Calculated properties

CaAl2Te4 (Cccm) by DFT (r2SCAN) -> electron effective mass 0.32 m_e
IrLiTe2 (No. 164) by r²SCAN+D3(BJ)-ATM (remark: doubtful: the gap is so narrow that the bands may be inverted) -> electron effective mass 0.53 m_e
Mg4Sn3GeN8 (P1) by DFT (r2SCAN) -> electron effective mass 0.20 m_e
ZnMg3Ge2O8 (No. 8) by DFT (r2SCAN) -> electron effective mass 0.32 m_e
Sn2GeSi5 (No. 35) by DFT (r2SCAN) -> electron effective mass 0.32 m_e
SrGe2Br6 (No. 12) by optB88-vdW -> electron effective mass 0.61 m_e
AlGaSb2 (No. 11) by r²SCAN-L -> electron effective mass 0.20 m_e
TlTeS (P1) by WC -> electron effective mass 0.18 m_e
K2Sn2Se5S (P1) by DFT (PBEsol) -> electron effective mass 0.50 m_e
Au2MgO4 (No. 88) by AM05 -> electron effective mass 4.84 m_e
CsRbPdCl4 (Pmmm) by N12 (remark: doubtful) -> electron effective mass 1.68 m_e
Rb2SF4Cl2 (No. 87) by mBEEF (remark: doubtful) -> electron effective mass 1.69 m_e